Compound	Space group	System	Theory	Result
hexagonal Co4 Ge1 Ti1	P6̄m2	-	MACE-MPA-0 (machine-learned potential)	lowest optical phonon frequency at Γ (imaginary shown as negative) -129.4 1/cm
orthorhombic Ge4 Hf1 Nb1	F222	-	PET-MAD-S 1.6 (machine-learned potential)	lowest optical phonon frequency at Γ (imaginary shown as negative) 92.54 1/cm
cubic C1 V2	Fd3̄m	-	GFN1-xTB (tight binding)	lowest optical phonon frequency at Γ (imaginary shown as negative) 134.7 1/cm
2H-SnS₂	P3̄m1	sheared by +3.6% between the [11̄00] and [0001] axes	PET-OMat-S+D3(BJ) (machine-learned potential)	lowest optical phonon frequency at Γ (imaginary shown as negative) 197.2 1/cm
tetragonal S8 Sb1 Ta1	P422	-	PET-OMat-S (machine-learned potential)	lowest optical phonon frequency at Γ (imaginary shown as negative) 42.49 1/cm
orthorhombic Al1 Bi1 Ga1 Sb1	Pmm2	-	PET-MAD-S 1.6 (machine-learned potential)	lowest optical phonon frequency at Γ (imaginary shown as negative) 50.84 1/cm
tetragonal F1 Ga1 H2	P4/mmm	-	PW91	lowest optical phonon frequency at Γ (imaginary shown as negative) 73.61 1/cm
Zn3SSeTe	Imm2	-	PET-OMAD-S (machine-learned potential)	lowest optical phonon frequency at Γ (imaginary shown as negative) 52.87 1/cm
TaGe2	I4/mmm	+1% uniaxial strain along [100]	PET-OMat-S (machine-learned potential)	lowest optical phonon frequency at Γ (imaginary shown as negative) 144.6 1/cm
trigonal Ga1 In1 P1 Sb1	P3m1	pressurized to 1.5 GPa	GGA-PBEsol	lowest optical phonon frequency at Γ (imaginary shown as negative) 36.92 1/cm
tetragonal ordered CoGe₀.₄Si₀.₆	P4/mmm	-	SevenNet-l3i5 (machine-learned potential)	lowest optical phonon frequency at Γ (imaginary shown as negative) -47.59 1/cm
trigonal Mo2 Nb1	P3̄m1	under biaxial strain of +2.4% in the (0001) plane	r²SCAN	lowest optical phonon frequency at Γ (imaginary shown as negative) 185.1 1/cm
Ba2OS	R-3m	+2% biaxial strain in the (0001) plane	GGA-PBEsol	lowest optical phonon frequency at Γ (imaginary shown as negative) 64.41 1/cm; mean high-frequency relative permittivity 4.864; static refractive index n(0) averaged over directions 2.205; n_e − n_o 0.000
NaCl-type ScS	-	(001) in-plane biaxial strain of +2%, no out-of-plane cell relaxation	WC	lowest optical phonon frequency at Γ (imaginary shown as negative) 281.2 1/cm
tetragonal Ag1 Mg2 Pd1	P4/mmm	under biaxial strain of +3.6% in the (110) plane	r²SCAN	lowest optical phonon frequency at Γ (imaginary shown as negative) 79.42 1/cm
monoclinic ordered HgSe₀.₄Te₀.₆	Cm	-	SevenNet-0 (machine-learned potential)	lowest optical phonon frequency at Γ (imaginary shown as negative) 14.74 1/cm